Formula, Case, Method, Remark, Energy of the initial state relative to the neutral dangling bond alone and HCl in the gas [eV]
Si dangling bond with two Si and one O back bonds near the Si(001)/HfSiO4 interface, "0.7 Å into the Si from interface 1, the upper (001) face of Si against HfSiO4, total charge 0, reaction: among the atoms of Si• + HCl, a step that breaks O-Hf and O-H and forms Si-H and Si-Cl", DFT-HSE06, "one path at one site in one model; the start was held apart, and is no minimum; not checked against measurements", 0.83